When the reaction O-Sn(tBu)(NMe2)2* + H2O → O-Sn(tBu)(NMe2)(OH)* + HNMe2 (co-reactant's ligand exchange; following O-H* + Sn(tBu)(NMe2)3 → O-Sn(tBu)(NMe2)2* + HNMe2; the grafted Sn is bonded to one O and one OH of the surface) on β-Ga2O3(010), hydroxylated, terminal OH 5.8 nm⁻², bridging OH 5.8 nm⁻² (1.37 nm² slab cell) is calculated with HSE06-D3(BJ)//r2SCAN+rVV10 (remark: not checked against measurements), the pre-reaction adsorption energy, negative when bound is -0.73 eV, the E_rxn (separated products vs. separated reactants) is 0.20 eV, the reaction energy at the most stable site found, from separated reactants to separated products is -0.53 eV, the reaction energy ΔE, separated reactants → adsorbed products (before desorption) is -0.09 eV and the desorption energy of the volatile product is 0.29 eV.
When Cu on Y's site in cubic Y2O3 [Ia-3] (on the Y site with 6 O neighbours at a mean 2.28 Å, net spin 2 μB at charge 0 and 1 μB at charge -1, in a metastable form at charge -1) is calculated with DD-r2SCAN (remark: such values missed their lab check), the Franck–Condon energy EFC in final charge state 0, from the ground-state geometry of initial charge state -1 is 1.21 eV, the Huang–Rhys factor on the q = 0 potential energy surface, starting from the q = -1 structure is 31, the effective phonon energy ħΩ in charge state 0, along the 0/-1 configuration coordinate is 34 meV, the Franck–Condon energy EFC in final charge state -1, from the ground-state geometry of initial charge state 0 is 1.32 eV, the Huang–Rhys factor on the q = -1 potential energy surface, starting from the q = 0 structure is 40 and the effective phonon energy ħΩ in charge state -1, along the 0/-1 configuration coordinate is 29 meV.
We ran PBEsol on the P21/c monoclinic phase of ZrO2 with N dopants at 3.12% of anion sites and charge-neutralizing O vacancies at 1.56% of sites (epitaxially constrained to the polar phase's -2% biaxially strained (111) plane, in its own most stable orientation, Zr32O61N2 cell) (remark: not checked against measurements; the monoclinic phase is strongly distorted) and found that its energy relative to the polar orthorhombic Pca2_1 film is 1.6 meV per formula unit.
When a 6-layer stack of WS2 in AbA CaC AbA BcB AbA BcB stacking (sites lettered from the bottom, anions in capitals) is calculated with rev-vdW-DF2 with spin-orbit coupling (remark: not checked against measurements), the vacuum-aligned VBM at Γ (upper-side vacuum) is -5.381 eV, the layer 1 contribution to the VBM (layers counted from the bottom) is 1 %, the layer 2 contribution to the VBM (layers counted from the bottom) is 7 %, the layer 3 contribution to the VBM (layers counted from the bottom) is 24 %, the layer 4 contribution to the VBM (layers counted from the bottom) is 39 % and the layer 5 contribution to the VBM (layers counted from the bottom) is 24 %.